TlInThF$_6$ (space group P$\bar{6}$) was studied in HSE06, where its volume per atom equals 17.9 Å3/atom. Within r2SCAN, Ca$_3$LaSbTe$_3$ (space group P4/nmm) is found to have a volume per atom of 33.4 Å3/atom. Li$_5$Nd$_4$LuSe$_2$S$_8$ (space group P$\bar{1}$) was studied in r2SCAN (remark: 4f levels left out), where its computed band-gap energy equals 2.04 eV. Within HSE06, RbBe$_2$F$_5$ (space group P31m) is found to have a computed band-gap energy of 9.17 eV. Li$_2$TcBr$_6$ (space group C2/m) was studied in r2SCAN+rVV10, where its volume per atom equals 24.9 Å3/atom. Within r2SCAN, Mo6Mn6P7 (space group P-6) is found to have a heat of formation of -0.56 eV per atom. EuNi$_4$B (space group P6/mmm) was studied in r2SCAN, where its computed band-gap energy equals 0.00 eV. LuAl$_3$C$_3$ (space group P6$_3$/mmc) was studied in r2SCAN+D3, where its volumetric mass density equals 5.79 g/cm³ and its ΔE vs. competing phases equals -154 meV per atom. Within r2SCAN+rVV10, NaBaSb (space group Pnma) is found to have a computed minimum direct energy gap of 1.17 eV. Within PBEsol, TiNiP (space group Pnma) (remark: metallic, and in good metals electrons carry most of the heat) is found to have a Debye sound velocity of 4.67 km s⁻¹, a fastest elastic wave speed in any crystal direction of 7.84 km s⁻¹, a minimum sound velocity over all directions of 3.86 km s⁻¹, an acoustic impedance Z (polycrystal) of 47.5 MRayl and an amorphous limit of the lattice thermal conductivity at room temperature from the Cahill model of 1.32 W/m·K. Within PBE0, CsAuBr₃ perovskite (space group I4/mmm) is found to have a computed minimum direct energy gap of 2.22 eV and a volumetric mass density of 5.09 g/cm³. In experiments on CsAuBr3 (I4/mmm), the optical gap is 1.6 eV (distorted perovskite, optical reflectivity). Cs$_2$TlSbCl$_6$ (space group R$\bar{3}$) was studied in r2SCAN+rVV10, where its magnetic moment per atom equals 0.00 μ_B/atom. Within r2SCAN, Mg$_3$Hf$_2$Ta$_2$S$_8$ (space group Cm) is found to have a bulk modulus B$_0$ of 107 GPa. Within PBEsol, CoS$_2$O$_7$ (space group C2) is found to have a bandwidth W of the frontier d manifold of 1.16 eV, a dominant hopping parameter t for the frontier d bands of 0.124 eV and an energy spread of the frontier d-orbital levels of 0.68 eV. MnVReO$_7$ (space group R3) was studied in r2SCAN+U, where its donor d-state share of the VB top or acceptor d-state share of the CB bottom (whichever is smaller) equals 7 %. SnBr2 (space group Pnnm) was studied in AFQMC on cohesion (against r2SCAN+rVV10), where its ΔE$_{coh}$ (AFQMC − DFT) equals 0.04 eV per atom. Within r2SCAN, Na$_2$CoH$_5$ (space group Fmm2) is found to have a heat of formation of -0.06 eV per atom. Li$_3$NbO$_4$ (space group P$\bar{4}$3m) was studied in the Bethe-Salpeter equation (on r2SCAN's bands), where its E$_b$^BSE (lowest singlet exciton) equals 2.493 eV, its splitting between the lowest singlet and the lowest bright exciton equals 154 meV, its splitting between the lowest singlet and the first non-dark singlet equals 154 meV, its total oscillator strength of the lowest bright exciton equals 0.28 per nm³, its lowest bright exciton oscillator strength for optimally polarised light equals 0.3 per nm³ and its energy of the lowest singlet exciton relative to the lowest triplet equals 417.0 meV. Cs$_3$Mg$_2$F$_7$ (space group I4/mmm) was studied in HSE06, where its volume per atom equals 17.2 Å3/atom. K3NaFeCl6 (space group C2/m) was studied in r2SCAN+U+rVV10 (remark: the magnetic order is undecided), where its magnetic moment per atom equals 0.36 μ_B/atom. Within r2SCAN+rVV10, Ga2SnTe3 (space group R3m) is found to have a magnetic moment per atom of 0.00 μ_B/atom. Within r2SCAN, Ca$_2$Pd$_2$Ge (space group Fdd2) is found to have a volumetric mass density of 5.67 g/cm³, a ΔE vs. competing phases of -22 meV per atom, an atomisation energy per atom of 4.07 eV per atom and a DOS at E$_F$ of 0.23 per eV per atom. Within r2SCAN+rVV10, Rb$_2$(OH)$_2$·H$_2$O (space group Pm) is found to have a heat of formation of -1.34 eV per atom. Within r2SCAN+rVV10, Pt$_5$S$_2$Br$_6$ (space group Immm) is found to have a volume per atom of 23.7 Å3/atom.